First-principles data

At the HSE06 level, O vacancy in amorphous In–Si–Zn–O with a cation ratio In:Si:Zn of 3:1:2 (Fermi level at the conduction band minimum, against ½O2) (remark: a learned potential made the glass; not checked against measurements; some of its traps are shallow in r2SCAN, and may ionise in a larger cell) shows a standard deviation over sites of the formation energy (charge 0) of 0.72 eV. At the r2SCAN level, a Pt-for-Hf substitution in HfB2 in P6/mmm, hexagonal (rich limits set by the pure elements or spontaneous vacancies, ignoring other compounds) (remark: not checked against measurements; may not be converged with the cell's size) shows a solution energy (Hf-rich, Pt from bulk Pt) of 5.77 eV and a solution energy (B-rich, Pt from bulk Pt) of 2.56 eV. According to r2SCAN, tetragonal (P42/nmc) ZrO2:Eu with Eu at a cation-site fraction of 6.25% and compensating V_O at an O-site fraction of 1.56% (stress-free, one quasi-random Zr30Eu2O63 cell) (remark: the same calculation in r2SCAN+rVV10 missed its lab check) has a mean static permittivity (at fixed strain) of 48.1, a lowest principal static permittivity (at fixed strain) of 21.1, a middle principal static permittivity (at fixed strain) of 60.3 and a highest principal static permittivity (at fixed strain) of 62.9. At the LAK level, interstitial H in a heterostructure of amorphous HfO2 between TiN(001) electrodes (6.5 Å from the electrode's outer plane at interface 1, in the amorphous HfO2, 8.6×10¹³ per cm²) (remark: one site in one model) shows a charge state at the electrode's Fermi level of -1 e, a number of Bader electrons that the electrode gains from the defect of -0.45 and a Bader charge of the H atom of -0.61 e. According to ωB97X-D3(BJ), the gas-phase ligand exchange NiCl2 + SiH3N(CH3)2 → Ni(N(CH3)2)Cl + SiH3Cl has a Ni-Cl distance (reacting bond in the first reactant) of 2.07 Å, a Ni-Cl Mayer bond order (reacting bond in the first reactant) of 1.15, a Hirshfeld charge on the Ni in the first reactant of 0.41 e, a Si-N distance (reacting bond in the second reactant) of 1.72 Å, a Si-N Mayer bond order (reacting bond in the second reactant) of 1.11 and a Hirshfeld charge on the Si in the second reactant of 0.34 e. At the HSE06 on r²SCAN geometries level, an In atom (neighbours O at 2.07, 2.08, 2.10 and 2.13 Å; nearest metal Zn at 3.12 Å; 2.37 Å from the defect) at an O vacancy with one H 2.4 Å away (charge 0; as H on metal; the missing O was bonded to 2 In and 1 Zn; the metals nearest to the vacant site are In at 1.8 Å, Zn at 1.8 Å, In at 2.4 Å, In at 3.1 Å and Zn at 3.7 Å) in In-Zn-O in the amorphous phase (In:Zn at. ratio 1:2) (remark: a learned potential made the glass; this form is never the stable one in HSE06) shows a net s spin on the atom (in its PAW sphere) of 0.002 electrons, a net p spin on the atom (in its PAW sphere) of 0.001 electrons and a net d spin on the atom (in its PAW sphere) of 0.001 electrons. At the HISS level, an interstitial H atom close to the interface of amorphous SiO2 with single-layer MoS2 (5.1 Å into the amorphous SiO2 from interface 2, bonded to 1 O at charge +1, bonded to 1 Si at charge -1, Fermi level at the VBM of monolayer MoS2, against H2 molecules) (remark: one site in one model; not checked against measurements) shows a formation energy (charge 0) of 2.33 eV. According to LAK on r²SCAN geometries, 4H-SiC (P63mc) with Tl on 6.25% of the Si sites (3.0×10²¹ cm⁻³) (periodic array of neutral dopants, site beside 4 C (hexagonal), at the undoped r2SCAN lattice, site symmetry 3m, no spin-orbit coupling) (remark: not checked against measurements; another form is close in energy, and other methods may prefer it; its carriers are neither clearly free nor bound; the valence band edge is ill-defined) has a shift on doping of the lowest level into which the valence band edge splits (majority spin) of -0.290 eV, a spectral weight of the lowest level into which the valence band edge splits (majority spin) of 61 %, a shift on doping of the second-lowest level into which the valence band edge splits (majority spin) of 0.694 eV and a spectral weight of the second-lowest level into which the valence band edge splits (majority spin) of 28 %. At the r2SCAN level, polar orthorhombic Hf0.5Zr0.5O2 (space group 29) with cation-site Ag at 6.25% and compensating O vacancies on 4.69% of the O sublattice (stress-free, one quasi-random Hf15Zr15Ag2O61 cell) shows a mean static permittivity (at fixed strain) of 26.4, a static permittivity along the long axis a (at fixed strain) of 21.7, a static permittivity along b (at fixed strain) of 25.3 and a static permittivity along the polar axis c (at fixed strain) of 32.2. At the transition-state theory with Eckart tunneling on ωB97M-V//ωB97X-D3(BJ) level, the abstraction Al(C2H5)3(g) + O(g) → Al(C2H4)(C2H5)2(g) + OH(g) (remark: in ωB97M-V at 300 °C it's limited by collisions, so only an upper bound; overstated, as the saddle lies below the reactants; the pair may be trapped as a complex) shows a log10 of the rate constant in cm³ molecule⁻¹ s⁻¹ (100 °C, high-pressure limit) of -9.2, a log10 of the rate constant in cm³ molecule⁻¹ s⁻¹ (200 °C, high-pressure limit) of -9.2, a log10 of the rate constant in cm³ molecule⁻¹ s⁻¹ (300 °C, high-pressure limit) of -9.1 and a log10 of the rate constant in cm³ molecule⁻¹ s⁻¹ (400 °C, high-pressure limit) of -9.1. At the HSE06 (partly with r²SCAN force constants) + T-matrix and Boltzmann transport level, a Nb-for-Si substitution in 4H-SiC (4H polytype, quasi-cubic (k) Si site, charge -1, 2 unpaired electrons, no free-carrier scattering, 1e20 defects/cm³, 300 K, relaxation-time approximation) (remark: the same calculation in r2SCAN missed its lab check on dopants that give free carriers; the defect's scattering is probably a little low; leaves out scattering by the defect's spin or reorientation; rough, as its electronic state depends on the k-points) shows a phonon frequency (below which 50% of the heat is carried) of 2.5 THz and a phonon mean free path (below which 50% of the heat is carried) of 1400 nm. At the transition-state theory on RPBE//r²SCAN+rVV10 level, the ligand transfer O* + CH3COCl → O-CO(CH3)* + Cl*, which hands Cl to a top Mo atom (originally bonded to 6 O) on bare α-MoO3(010) (1.29 nm² cell) (remark: not checked against measurements; the slab may be too thin) shows a log10 of the rate of crossing the barrier in s⁻¹ (from the gas at 1 Torr, per free site, 150 °C) of -24.1, a log10 of the rate of crossing the barrier in s⁻¹ (from the gas at 1 Torr, per free site, 250 °C) of -19.3 and a log10 of the rate of crossing the barrier in s⁻¹ (from the gas at 1 Torr, per free site, 350 °C) of -16.1. According to PBEsol with a finer k-mesh on r²SCAN+rVV10 geometries, a wurtzite-phase Al0.67Sc0.33N (0001) layer between two grounded Ti-terminated TiN (111) contacts (8 cation planes thick, ordered alloy with zigzag chains of the rarer cation, rock-salt TiN strained to fit the film, abrupt single-domain model, polarized from bottom to top, with one added N atom in the top electrode, one per 55 Å², neutral cell) (remark: not checked against measurements; the electrode is strained by up to 5.6%) has a formation energy of the added N (relative to N2 at 0 K, uncorrected) of 5.12 eV. At the optB88-vdW on rev-vdW-DF2 geometries level, an ordered monolayer of the sulfonic acid C4H10O3S (R-SO3H → RSO3* + H*, R = butyl, H* on a surface anion) on bare monoclinic ZrO2(-111) (2.25 molecules per nm², 1 per cell) (remark: not checked against measurements) shows a reaction energy per molecule (from the uncoated surface and the gas, negative if favourable) of -3.50 eV. According to PBEsol, S substituting for Al at the Σ5 (310)[001] symmetric tilt grain boundary in IrAl with the CsCl structure (one solute atom per 0.85 nm²) (remark: not checked against measurements; the solute relaxes over 1 Å off that site) has a segregation energy from a substitutional site in bulk IrAl (negative if bound) (most stable site) of -1.96 eV. At the binary-encounter-Bethe (BEB) theory on G0W0 levels//ωB97X-D3(BJ) level, gaseous YH3 (name: yttrium trihydride) (remark: not checked against measurements) shows a total electron-impact ionization cross section at 70 eV of 7.00 Å², a total electron-impact ionization cross section at 100 eV of 6.43 Å², a total electron-impact ionization cross section at 200 eV of 4.74 Å², a total electron-impact ionization cross section at 500 eV of 2.65 Å² and a total electron-impact ionization cross section at 1000 eV of 1.57 Å². According to r2SCAN, a C dangling bond (backed by three Si, a C adatom over a second-layer C) with added Cl near the interface of SiO2 on the polar faces of 4H-SiC (0.4 Å into the amorphous SiO2 from interface 1, the Si face, (0001), of 4H-SiC against SiO2) (remark: one site in one model; a lower structure may be missing; the passivant also bonds to other atoms; the defect moves or rebonds away from this site; the same calculation in HSE06 missed its lab check) has a transition level above valence band of 4H-SiC (+2/0) of 0.58 eV. At the ωB97M-V/C-PCM//B3LYP-D4 level, the aqueous cleavage of the Si-Si bond of SiH(OH)-SiH2 in the ring SiH(OH)(SiH2)5 (a cluster model of amorphous silicon) by HF (3 further explicit waters, etchant at 1 mol/L, associative path) (remark: this method missed its lab check; the change with temperature is unreliable) shows a log10 of the Eyring rate per bond in s⁻¹ (80 °C, 1 mol/L of etchant) of -1.6. According to r2SCAN, an additional B atom in a-Ti35Al15N50 (in one cell, at the highest saddle of the easiest endless path, with nearby atoms N 1.36, Ti 2.14, Ti 2.21, Ti 2.40 Å away) (remark: a learned potential made the glass; no mode is imaginary here, as the unstable one also moves the host) has a vibrational frequency of B in the fixed host (lowest of three modes) of 135 cm⁻¹, a vibrational frequency of B in the fixed host (middle of three modes) of 497 cm⁻¹ and a vibrational frequency of B in the fixed host (highest of three modes) of 1082 cm⁻¹. According to HSE06 on r²SCAN geometries, an O atom (bonded to 3 Ga; 2.77 Å from the defect) at an O vacancy holding one H (charge -1; as H on metal; the missing O was bonded to 1 In, 1 Ga and 1 Zn; nearest metals Ga at 1.7 Å, In at 2.0 Å, Zn at 2.2 Å, Ga at 3.2 Å and Ga at 3.7 Å) in amorphous In-Ga-Zn-O (In:Ga:Zn = 1:4:1) (remark: such values missed their lab check; a learned potential made the glass; metals trap two of the electrons, and in HSE06 such forms are almost never as stable as charge +1) has a quadrupole coupling C_Q of ¹⁷O of 5.85 MHz. According to HSE06, the N–O complex (N_Si–O_i) in Si (net spin 1 μB at charge 0 and 0 μB at charge -1) (remark: from an extrapolated curve; such barriers missed their lab check, and real ones can be far lower) has a classical capture barrier from the configuration-coordinate curves (hole capture at charge -1) of 0.36 eV. According to rev-vdW-DF2, HCO adsorbed on Ru(0001) precovered with 2.5 acac per nm² (1.59 nm² cell, acac: acetylacetonate) (remark: an adsorbed state may be short-lived) has a shortest bond from adsorbate C to surface Ru of 1.98 Å, a shortest bond from adsorbate O to surface Ru of 2.17 Å, a C-H bond length within the adsorbate of 1.12 Å and a C-O bond length within the adsorbate of 1.28 Å. According to r²SCAN+rVV10//rev-vdW-DF2, the reaction SiICH3* → CH3* + SiI* on Si-terminated C49-TiSi2(021) (axes a < c < b) (remark: the same calculation in rev-vdW-DF2 missed its lab check) has an activation barrier from the adsorbed reactant of 1.31 eV. According to BEEF-vdW on rev-vdW-DF2 geometries, an ordered monolayer of the carboxylic acid C13H26O2 (R-COOH → RCOO* + ½ H2, R = dodecyl) on clean θ-TaN(0001) (Ta-terminated) (3.84 molecules per nm², 2 per cell) (remark: not checked against measurements; the uncoated surface has a lower, rebuilt form; a carboxylate has bent over, and binds through its carbon too) has a reaction energy per molecule (from the uncoated surface and the gas, negative if favourable) of -3.43 eV.